DFT results

* Ac₂AsH₂I (P-3m1): HSE06 hybrid DFT calculated smallest direct band-gap energy E_g,dir 2.30 eV, bandgap calculated with spin–orbit coupling (SOC) 2.12 eV, calculated SOC-corrected minimum direct gap 2.27 eV
* CoSO4·H2O (C2/c): HSE06 hybrid DFT calculated smallest direct band-gap energy E_g,dir 4.90 eV
* C₂₆H₂₄N₂NiO₂S₄ (P-1): HSE06 hybrid DFT calculated smallest direct band-gap energy E_g,dir 3.37 eV, bandgap calculated with spin–orbit coupling (SOC) 3.36 eV
* Rb₄SiTe₄ (P4₂/nmc): HSE06 hybrid DFT calculated smallest direct band-gap energy E_g,dir 2.53 eV, bandgap calculated with spin–orbit coupling (SOC) 2.36 eV, calculated SOC-corrected minimum direct gap 2.41 eV
* TiCoRuAl (F-43m): HSE06 hybrid DFT calculated smallest direct band-gap energy E_g,dir 0.82 eV, bandgap calculated with spin–orbit coupling (SOC) 0.80 eV, calculated SOC-corrected minimum direct gap 0.80 eV
* AgCrO₄ (P2₁/c): r2SCAN+rVV10 calculated smallest direct band-gap energy E_g,dir 0.35 eV
* TbCl₂F (C2/c): HSE06 hybrid DFT (remark: 4f levels left out) calculated smallest direct band-gap energy E_g,dir 6.30 eV
* Sr₅In₂P₆ (Pbam): r2SCAN+rVV10 calculated smallest direct band-gap energy E_g,dir 0.58 eV